According to SCAN+rVV10, monoclinic PdNiCo3Fe5 [Cm] has a density of states within about 0.4 eV of the Fermi level of 0.786 states/eV per atom, a spin polarisation near the Fermi level of -65.33 % and a largest spin moment on one atom of 3.081 μB.
At the HSE12s+SOC level, a sheet of In5Ga3Te2Se6 [Cm] (2 layers) (remark: doubtful) shows an electron affinity of 4.08 eV.
According to HSE06 hybrid DFT, a neutral O vacancy (next to 5 Mg and 1 V) in Mg6VZnO8 [P4/mmm] (32-atom cell, from the pure elements) has a formation energy of 6.57 eV.
According to HSE06 hybrid DFT, InPO4 [I-4] has a calculated band gap of 5.28 eV. Experimentally, InPO4 (orthorhombic, Cmcm) has a band gap of 4.5 eV.
At the r2SCAN meta-GGA level, the monoclinic PbCs2SbH(0 1 0) surface [P21/m] (9.3 Å film) shows an ionization potential of 2.66 eV.
According to r2SCAN meta-GGA, substitutional molybdenum on the tantalum site (site 2 of 2) in monoclinic NbTaP2 [C2] (1 in 9) has a substitution energy of 0.66 eV.
According to r²SCAN+SOC, the trigonal In2Te(0001) surface [P-3m1] (11.0 Å film) (remark: doubtful) has a work function of 3.55 eV.
At the GGA-PBEsol level, a film, in (001) orientation, of Tm (thulium) (about 8 Å thick, with La for the outermost Tm) shows a largest spin moment on one atom of 1.366 μB.
According to HSE12, Mo2CuAl9 [P312] has a density of states within about 0.4 eV of the Fermi level of 0.364 states/eV per atom.
At the GGA-PBEsol level, the hexagonal CrMoTa2N4(11-20) surface [P-6m2] (5.7 Å film) (remark: doubtful) shows a net magnetic moment of 0.01 μB per atom.
According to r2SCAN meta-GGA, substitutional hafnium on the zirconium site (16-fold site) in monoclinic CuZr4N2 [P21/m] (1 in 16) has a lattice constant a of 3.316 Å, a lattice constant b of 11.64 Å, a lattice constant c of 5.777 Å, a mean distance from the doped site to its 2 nearest neighbours of 2.271 Å and a change in volume per atom of -0.264 %.
According to GGA-PBEsol, monoclinic PtLiNa3O4 [Cm] has an energy of mixing from Li4PtO4 and Na4PtO4 in the I4/m structure of 23.30 meV/atom.